tetragonal TiTaIn2 [P4/mmm]
functional: r2SCAN
CIELAB lightness L*: 75
CIELAB red-green coordinate a*: 1
b* value: 2
C*: 2

orthorhombic Mg5PtAu6 [Immm]
functional: r2SCAN
CIELAB lightness L*: 88
CIELAB red-green coordinate a*: 0.00
b* value: 0.00
C*: 1

orthorhombic Pd3Au2B [Immm]
functional: r2SCAN
C11: 179 GPa
C12: 124 GPa
C13: 142 GPa
C22: 257 GPa
C23: 119 GPa
C33: 252 GPa

MnFe2 [I4/mmm]
functional: r2SCAN
reflectance (λ = 450 nm): 58 %
reflectance (λ = 550 nm): 63 %
reflectance (λ = 633 nm): 66 %
reflectance (λ = 650 nm): 66 %